{"compound": "La2NOCl", "space_group": "P3m1, #156", "method": "DFT-PBEsol", "softest optical mode frequency at q = 0 (negative if unstable) [cm⁻¹]": 108.3}
{"compound": "Nb3AlN", "space_group": "Cmcm, #63", "method": "DFT-PBEsol", "softest optical mode frequency at q = 0 (negative if unstable) [cm⁻¹]": 115.7}
{"compound": "Ta5Mn4Fe", "space_group": "P4/mmm", "method": "PET-OMat-S (machine-learned potential)", "softest optical mode frequency at q = 0 (negative if unstable) [cm⁻¹]": 51.99}
{"compound": "MoZrSnSe6", "space_group": "P312, #149", "method": "rev-vdW-DF2", "softest optical mode frequency at q = 0 (negative if unstable) [cm⁻¹]": 26.28}
{"compound": "B1 TaC", "system": "+1.6% (001) biaxial strain", "method": "DFT-PBEsol", "softest optical mode frequency at q = 0 (negative if unstable) [cm⁻¹]": 508.2}
{"compound": "SnMg2F6", "space_group": "P-62m, #189", "method": "DFT-PBEsol", "softest optical mode frequency at q = 0 (negative if unstable) [cm⁻¹]": 49.77, "average electronic part of the relative permittivity": 2.586, "mean long-wavelength refractive index": 1.608, "optical birefringence (extraordinary minus ordinary)": 0.023}
{"compound": "SrOsF6", "space_group": "R-3m, #166", "method": "DFT-r2SCAN", "softest optical mode frequency at q = 0 (negative if unstable) [cm⁻¹]": -708.6}
{"compound": "C10H16N4O4", "space_group": "P2_1/c, #14", "system": "at a pressure of 1 GPa", "method": "PET-OMat-S+D3(BJ) (machine-learned potential)", "softest optical mode frequency at q = 0 (negative if unstable) [cm⁻¹]": 25.52}
{"compound": "MnPt3Ni12", "space_group": "P4/mmm, #123", "method": "PET-OMat-S (machine-learned potential)", "softest optical mode frequency at q = 0 (negative if unstable) [cm⁻¹]": 65.44}
{"compound": "HfVCr2N2", "space_group": "Amm2, #38", "method": "MACE-MPA-0 (machine-learned potential)", "softest optical mode frequency at q = 0 (negative if unstable) [cm⁻¹]": -36.24}
{"compound": "Ti4VN4", "space_group": "I4/m, #87", "method": "PET-OMat-S (machine-learned potential)", "softest optical mode frequency at q = 0 (negative if unstable) [cm⁻¹]": 187.3}
{"compound": "ordered InP0.2As0.8", "space_group": "Imm2, #44", "method": "optB88-vdW", "softest optical mode frequency at q = 0 (negative if unstable) [cm⁻¹]": 34.57}
{"compound": "Cr2TaZrC4", "space_group": "P2/m, #10", "method": "MACE-MPA-0 (machine-learned potential)", "remark": "not the ground state", "softest optical mode frequency at q = 0 (negative if unstable) [cm⁻¹]": -86.20}
{"compound": "VAu2", "space_group": "P6/mmm, #191", "method": "MACE-MPA-0 (machine-learned potential)", "remark": "not the ground state", "softest optical mode frequency at q = 0 (negative if unstable) [cm⁻¹]": -34.69}
{"compound": "Pb2H2Cl4", "space_group": "P2_1/c, #14", "method": "rVV10", "softest optical mode frequency at q = 0 (negative if unstable) [cm⁻¹]": 25.23}
{"compound": "SrCo3O4", "space_group": "Cmmm, #65", "method": "MACE-MPA-0 (machine-learned potential)", "softest optical mode frequency at q = 0 (negative if unstable) [cm⁻¹]": 44.32}
{"compound": "Sn3C4", "space_group": "C2/m", "method": "PET-OMAD-S (machine-learned potential)", "softest optical mode frequency at q = 0 (negative if unstable) [cm⁻¹]": -457.2}
{"compound": "Zr3Pd", "space_group": "Pm-3n, #223", "method": "DFT-PBEsol", "softest optical mode frequency at q = 0 (negative if unstable) [cm⁻¹]": 97.17}
{"compound": "Sc4SnSiS2", "space_group": "I-4m2", "method": "DFT-r2SCAN", "softest optical mode frequency at q = 0 (negative if unstable) [cm⁻¹]": 88.87}
{"compound": "Ti2FeN", "space_group": "P63/mmc", "method": "DFT-PBEsol", "softest optical mode frequency at q = 0 (negative if unstable) [cm⁻¹]": 44.40}
{"compound": "Sn4PbCdSe6", "space_group": "C2/m, #12", "method": "MACE-MPA-0 (machine-learned potential)", "softest optical mode frequency at q = 0 (negative if unstable) [cm⁻¹]": 35.61}
{"compound": "Nb8Pb", "space_group": "I4/mmm, #139", "method": "DFT-PBEsol", "softest optical mode frequency at q = 0 (negative if unstable) [cm⁻¹]": 49.62}
{"compound": "OsP4", "space_group": "C2221", "method": "MACE-MPA-0 (machine-learned potential)", "softest optical mode frequency at q = 0 (negative if unstable) [cm⁻¹]": 114.3}
{"compound": "SnMn2SeS2", "space_group": "C2/m, #12", "method": "PET-OMat-S (machine-learned potential)", "remark": "not the ground state", "softest optical mode frequency at q = 0 (negative if unstable) [cm⁻¹]": 68.19}